First-principles data

Germanium on the nitrogen site (Ge_N) in SiC2N4 (space group No. 224) (1-in-16 replacement) was studied in DFT-LDA (remark: doubtful: it includes the strain energy of another functional's geometry), where its ΔE_sub equals 5.70 eV.

Within r2SCAN meta-GGA, Cd2Hg2SeTe3 (space group No. 6) is found to have a formation energy from the elements of -0.39 eV atom⁻¹.

The (10-11) surface plane of Ti2Au2C (space group No. 166) (film 5.2 angstroms in thickness) was studied in HSE06 hybrid DFT, where its computed E_g equals 0.00 eV.

Within DFT-LDA, the (11-20) surface plane of Sr2PdGa3 (space group No. 187) (film 8.7 angstroms in thickness) is found to have a work function Φ of 3.56 eV.